Within GGA-PBEsol, orthorhombic Sc₅MoTcC₇ (Amm2, No. 38) is found to have a formation enthalpy of -0.53 eV/atom.
Within HSE06 hybrid DFT, monoclinic Na₂ZnPbSn₄ (Cc, No. 9) is found to have a calculated Eg of 0.47 eV.
Within r²SCANh, monoclinic NdWBO₆ (P2₁, No. 4) (remark: 4f levels left out) is found to have a calculated Eg of 4.94 eV.
Within r²SCAN+rVV10, triclinic Ga₃N₂O₂F₁₁ (P1̄, No. 2) is found to have a formation enthalpy of -2.13 eV/atom.